DD-r²SCAN run on cubic Y2O3 (Ia-3), Co on Y's site, in its lowest form at each charge (remark: the supercell may bias an open shell's anisotropy; not checked against measurements) finished: slope of the formation energy with tensile biaxial strain in the (001) plane (charge -2, Fermi level at the valence band top, minimum over orientations) = -52 meV/%, slope of the formation energy with tensile biaxial strain in the (001) plane (charge -2, Fermi level at the valence band top, maximum over orientations) = -21 meV/%, slope of the formation energy with tensile strain under uniaxial stress along [110] (charge -2, Fermi level at the valence band top, minimum over orientations) = -46 meV/%, slope of the formation energy with tensile strain under uniaxial stress along [110] (charge -2, Fermi level at the valence band top, maximum over orientations) = 18 meV/%
DD-r²SCAN run on rock-salt magnesium oxide, vanadium substitutional on magnesium, lowest-energy configuration for each charge state (remark: the supercell may bias an open shell's anisotropy; not checked against measurements) finished: slope of the formation energy with tensile biaxial strain in the (001) plane (charge +2, Fermi level at the valence band top, minimum over orientations) = -37 meV/%, slope of the formation energy with tensile biaxial strain in the (001) plane (charge +2, Fermi level at the valence band top, maximum over orientations) = -20 meV/%, slope of the formation energy with tensile strain under uniaxial stress along [110] (charge +2, Fermi level at the valence band top, minimum over orientations) = -17 meV/%, slope of the formation energy with tensile strain under uniaxial stress along [110] (charge +2, Fermi level at the valence band top, maximum over orientations) = -10 meV/%
HSE06 hybrid DFT run on alpha-quartz SiO2 (P3221), As on Si's site next to Mg on Si's site, in its lowest form at each charge (remark: the supercell may bias an open shell's anisotropy; not checked against measurements) finished: slope of the formation energy with tensile biaxial strain in the (001) plane (charge 0) = -112 meV/%, slope of the formation energy with tensile strain under uniaxial stress along [100] (charge 0, minimum over orientations) = -99 meV/%, slope of the formation energy with tensile strain under uniaxial stress along [100] (charge 0, maximum over orientations) = 11 meV/%
HSEsol run on sapphire (aluminum oxide), scandium substitutional on aluminum (Sc_Al), lowest-energy configuration for each charge state (remark: the supercell may bias an open shell's anisotropy; not checked against measurements) finished: slope of the formation energy with tensile biaxial strain in the (001) plane (charge +1, Fermi level at the valence band top) = -184 meV/%, slope of the formation energy with tensile strain under uniaxial stress along [100] (charge +1, Fermi level at the valence band top, minimum over orientations) = -70 meV/%, slope of the formation energy with tensile strain under uniaxial stress along [100] (charge +1, Fermi level at the valence band top, maximum over orientations) = -59 meV/%
r2SCAN meta-GGA run on baddeleyite (zirconium dioxide), complex formed by a fluorine substitutional on oxygen and a niobium substitutional on zirconium (F_O–Nb_Zr), lowest-energy configuration for each charge state (remark: the supercell may bias an open shell's anisotropy; not checked against measurements) finished: slope of the formation energy with tensile biaxial strain in the (001) plane (charge +1, Fermi level at the valence band top) = 44 meV/%, slope of the formation energy with tensile strain under uniaxial stress along [100] (charge +1, Fermi level at the valence band top) = 32 meV/%
HSEsol run on monoclinic HfO2 (P21/c), Lu on Hf's site next to Ta on Hf's site, in its lowest form at each charge (remark: the supercell may bias an open shell's anisotropy; not checked against measurements) finished: slope of the formation energy with tensile biaxial strain in the (001) plane (charge -1, Fermi level at the valence band top) = -72 meV/%, slope of the formation energy with tensile strain under uniaxial stress along [100] (charge -1, Fermi level at the valence band top) = -73 meV/%
HSE06 hybrid DFT run on rutile germania (P42/mnm, No. 136), complex formed by an arsenic substitutional on germanium and a nitrogen substitutional on oxygen (As_Ge–N_O), lowest-energy configuration for each charge state (remark: the supercell may bias an open shell's anisotropy; not checked against measurements) finished: slope of the formation energy with tensile biaxial strain in the (001) plane (charge +1, Fermi level at the valence band top) = -23 meV/%, slope of the formation energy with tensile strain under uniaxial stress along [100] (charge +1, Fermi level at the valence band top) = -6 meV/%
r2SCAN meta-GGA run on beta-gallium(III) oxide (C2/m, No. 12), complex formed by a titanium substitutional on gallium and a zinc substitutional on gallium (Ti_Ga–Zn_Ga), lowest-energy configuration for each charge state (remark: the supercell may bias an open shell's anisotropy; not checked against measurements) finished: slope of the formation energy with tensile biaxial strain in the (001) plane (charge -1, Fermi level at the valence band top) = -110 meV/%, slope of the formation energy with tensile strain under uniaxial stress along [100] (charge -1, Fermi level at the valence band top) = -21 meV/%